Computed values

cubic barium europium rhenium oxide Ba2EuReO6 (110) in Fm-3m (6.0 Å film) was studied in HSE06 (remark: not the ground state), where its maximum site-projected spin moment equals 6.655 μ_B.
Within r²SCAN, cubic V4SiSe8 (001) in F-43m (5.0 Å film) is found to have a maximum site-projected spin moment of 1.931 μ_B.